Simulation summary

We ran r2SCAN meta-GGA on Zr3Au4Al2 (C2/m) and found that its shortest Au–Al bond length is 2.57 Å, its shortest Zr–Au bond length is 2.97 Å and its closest Zr–Zr contact distance is 2.98 Å.
When Nb6IrAl (Pm-3) is calculated with r2SCAN meta-GGA, the closest Nb–Nb contact distance is 2.54 Å, the shortest Nb–Ir bond length is 2.88 Å and the shortest Nb–Al bond length is 2.89 Å.
We ran r2SCAN meta-GGA on LaRh6Ge3Si (P-6m2) and found that its shortest Rh–Si bond length is 2.43 Å, its shortest Rh–Ge bond length is 2.50 Å and its shortest La–Ge bond length is 3.14 Å.
When Ca2La2Ir (P4/mmm) is calculated with r2SCAN meta-GGA, the shortest La–Ir bond length is 2.81 Å, the shortest Ca–Ir bond length is 2.94 Å and the closest Ca–Ca contact distance is 3.97 Å.
When K3Ce2ThS6 (C2/m) is calculated with r2SCAN+rVV10, the shortest Th–S bond length is 2.82 Å, the shortest Ce–S bond length is 2.89 Å and the shortest K–S bond length is 3.17 Å.
We ran r2SCAN meta-GGA on Sr2Au2Sn (C2/c) and found that its closest Au–Au contact distance is 2.79 Å, its shortest Au–Sn bond length is 2.86 Å and its shortest Sr–Au bond length is 3.23 Å.
When Hf2CS MAX phase (P63/mmc) is calculated with r2SCAN meta-GGA, the shortest Hf–C bond length is 2.29 Å and the shortest Hf–S bond length is 2.66 Å.
When Na2AcInS4 (Imma) is calculated with r2SCAN meta-GGA, the shortest In–S bond length is 2.69 Å, the shortest Na–S bond length is 2.83 Å and the shortest Ac–S bond length is 2.94 Å.